Computed values

| compound | symmetry | case | functional | remark | result | experiment |
|---|---|---|---|---|---|---|
| ZrTi5C6(010) surface | C2/m | thickness t = 4.6 Å | r²SCAN+SOC | - | average DOS within approximately ±0.2 eV of the Fermi level 0.524 states/eV per atom | - |
| Mn2CoO6 | P-31m | - | rVV10 | - | average DOS within approximately ±0.2 eV of the Fermi level 0.284 states/eV per atom; spin polarization near the Fermi level 99.48 %; largest atomic spin magnetic moment 2.494 Bohr magnetons | - |
| vanadium monoxide | P4/nmm | - | DFT-r2SCAN | - | average DOS within approximately ±0.2 eV of the Fermi level 0.668 states/eV per atom; ⟨v_F⟩ 3.798 10⁵ m/s | - |
| ordered Ta0.5Nb0.5W | F-43m | - | vdW-DF-cx | - | average DOS within approximately ±0.4 eV of the Fermi level 0.692 states/eV per atom | - |
| TiNb5C3 | R3 | neutral C vacancy, 36-atom cell | DFT-PBEsol | - | average DOS within approximately ±0.4 eV of the Fermi level 0.634 states/eV per atom | - |
| ScPdAuAg(100) surface | I-4m2 | thickness t = 6.0 Å | DFT-r2SCAN | - | vacuum work function 4.14 eV | - |
| 1T-PdSe2 | P-3m1 | sheet, 4 layers | BEEF-vdW | - | average DOS within approximately ±0.2 eV of the Fermi level 0.409 states/eV per atom | - |
| Na2Li2RuO4 | C2/m | platinum substituting for lithium, substituted fraction x = 1/6 | DFT-PBEsol | not the ground state | net spin magnetisation per cell 6.994 Bohr magnetons; largest atomic spin magnetic moment 1.260 Bohr magnetons | - |
| CaIr2Sn2 | P4/nmm | neutral Sn-on-Ir antisite (5-fold site), 30-atom cell | r²SCAN+SOC | - | average DOS within approximately ±0.4 eV of the Fermi level 0.387 states/eV per atom | - |
| CuPS3 | P4_2/mnm | antimony substituting for phosphorus, substituted fraction x = 1/8 | r²SCAN+SOC | doubtful: it includes the strain energy of another functional's geometry | substitution energy E_sub 0.95 eV | - |
| KSrSb | P6_3/mmc | - | DFT-PBEsol | - | bulk modulus B 27 GPa | - |
| silver(I) arsenate | P-43n | tungsten substituting for arsenic, substituted fraction x = 1/4 | PET-MAD-S 1.6 (machine-learned potential) | - | substitution energy E_sub -2.65 eV | - |
| ordered YTe0.5S0.5(11-20) surface | P6_3/mmc | thickness t = 6.0 Å | DFT (LDA) | doubtful: it includes the strain energy of another functional's geometry | specific surface energy 1.14 J m⁻² | - |
| Sc2Zr3C4 | C2/m | - | HISS | - | average DOS within approximately ±0.4 eV of the Fermi level 0.260 states/eV per atom | - |
| Fe4Co2Pt5Ni5 | Amm2 | neutral nickel-on-cobalt antisite (next to 4 Fe and 8 Ni), 32-atom supercell | DFT-r2SCAN | - | average DOS within approximately ±0.4 eV of the Fermi level 0.594 states/eV per atom; spin polarization near the Fermi level -47.45 %; net spin magnetisation per cell 43.03 Bohr magnetons; largest atomic spin magnetic moment 3.367 Bohr magnetons | - |
| ordered Ga0.25Al0.75Sb | Cc | neutral missing antimony atom (site 4 of 4), 32-site supercell, all Δμ = 0 relative to the elemental phases | DFT-r2SCAN | - | defect formation energy 3.79 eV | - |
| MgPtIn(100) surface | I4mm | thickness t = 5.2 Å | BEEF-vdW | doubtful: it includes the strain energy of another functional's geometry | specific surface energy 1.11 J m⁻² | - |
| CuSbS(010) surface | Pnma | thickness t = 5.9 Å | r²SCAN+D3(BJ) | - | valence band maximum below the vacuum level 4.99 eV | - |
| CaZnO2 | P3121 | (10-10) surface, 11.0 Å film | HISS | - | electron affinity (EA) 1.80 eV | - |
| ZrTi2MoGe8 | C222 | - | AM05 | - | average DOS within approximately ±0.4 eV of the Fermi level 0.408 states/eV per atom | - |
| WMo2S4Te2 | Cm | atomically thin sheet, 1-layer slab | rVV10 | - | cleaving energy 0.47 J m⁻² | - |
| CdZn3S2Te2 | P3m1 | neutral missing sulfur atom (next to 3 Cd and 1 Zn), 32-atom supercell | DFT-HSE06 | - | computed widest DOS gap near the Fermi level E_F 1.121 eV; computed gap between the highest occupied and lowest unoccupied levels 1.121 eV | - |
| Y5Ru4Ga(110) surface | P4/mmm | thickness t = 9.6 Å | DFT (LDA) | doubtful | average DOS within approximately ±0.2 eV of the Fermi level 0.895 states/eV per atom | - |
| CsCl-type barium selenide | - | - | DFT-HSE06 | - | computed E_g 2.10 eV | BaSe (NaCl type, Fm-3m): band gap = 3.42 eV (single crystal, 2 K, indirect, X conduction band to Gamma valence band) |